Computed values

[HSE] lanthanum orthovanadate (I4₁/a): formation energy = -3.2 eV per atom
[GGA-PBEsol] Ir3Al (I4/mcm): density of states within about 0.4 eV of the Fermi level = 0.814 states/eV per atom